Calculated properties

(11$\bar{2}$1)-oriented CFe$_{12}$N$_2$ surface (P312, trigonal) by r²SCAN → E$_{vac}$ − E$_F$ 4.77 eV